HISS predicts that the H–Sc complex (H_i–Sc_Al) in wurtzite AlN (P63mc) (overall spin moment 1 μB when the defect charge is 0, 0 μB when it is -1) (remark: one charge is never the lowest (negative U); such values missed their lab check) has a luminescence band width at 0 K for capture of an electron by the defect with charge 0 of 0.80 eV and an emission FWHM at 0 K for hole capture in charge state -1 of 0.62 eV. HISS predicts that a N-on-O substitution (NO) in alpha-Al2O3 (overall spin moment 1 μB when the defect charge is +2, 0 μB when it is +1) (remark: the spin is unsure; such values missed their lab check) has a luminescence band width at 0 K for capture of an electron by the defect with charge +2 of 0.89 eV.